Pt5Al3 (space group Cmmm); PBEsol; atomic volume: 14.4 Å³ per atom
B1 zinc monoxide, +0.5% uniaxial strain along [001]; rigid-ion Morse (force field); E_strain: 0.177 meV/atom; uniaxial stress σ (positive in tension): 1.237 GPa
Sr2Lu2Cu2Se3S3 (space group Cm); HSE06; highest phonon frequency at q = 0 for the cell used in the calculation: 280.6 1/cm; energy relative to the composition-weighted average of SrLuCuSe3 and SrLuCuS3 in their Cmcm forms: 3.490 meV/atom
InAlO3 (space group Pmn21); HSE06; crystal density: 3.763 g cm⁻³; mean distance to the closest neighbouring atom: 1.782 Å; a: 3.206 Å; cell length b: 4.996 Å; lattice constant c: 10.46 Å; average In-site bond length (4 nearest neighbors): 2.026 Å
Ga3In2As4Sb (space group R3m); r2SCAN+D3(BJ); atomic volume: 25.9 Å³ per atom
HgPbSe (space group P3m1); r2SCAN; single-crystal elastic constant C33: 18.24 GPa; single-crystal elastic constant C44: 9.00 GPa; VRH Poisson's ratio: 0.325; longitudinal acoustic velocity (polycrystalline average): 1.915 km s⁻¹; transverse sound velocity v_t of the polycrystalline aggregate: 0.976 km s⁻¹; elastic Debye temperature θ_D: 103.5 K
K2TaRuO6 (space group Fm-3m); r2SCAN; crystal density: 6.196 g cm⁻³; mean distance to the closest neighbouring atom: 2.123 Å; a: 7.879 Å; average Ta-site bond length (6 nearest neighbors): 1.985 Å
TiTaGe (space group I4/mmm); PBEsol; single-crystal elastic constant C33: 327.0 GPa; single-crystal elastic constant C44: 56.31 GPa; VRH Poisson's ratio: 0.385
ScRuGe (space group P-62m); r2SCAN; atomic volume: 16.1 Å³ per atom
strontium tin oxide (space group R-3c); DD-RSH-CAM; theoretical bandgap: 4.90 eV [experimental value: SrSnO3 (Pnma): optical gap = 3.88 eV (298 K, direct allowed, undoped sample, UV-visible absorption)]
NaO2F2 (space group C2/m); vdW-DF3-opt2; density of states within about 0.2 eV of the Fermi energy: 0.439 states/eV per atom
CoCuAl2 (space group Cmme); PET-OMat-S (machine-learned potential); incompressibility: 143 GPa